Formula	Space group	System	Method	Surface energy γ [J/m^2]
Li3NbO4	I4/mmm	(100) surface, 4.1 Å film	r²SCAN+D3(BJ)	0.73